We ran DFT-HSE06 on the (100) face of strontium peroxide (SrO2) (#63) (slab thickness = 5.2 Å) and found that its mean nearest-neighbour distance is 1.800 Å, its z_max − z_min of the slab's atomic positions is 3.745 Å and its shortest interatomic contact is 1.483 Å.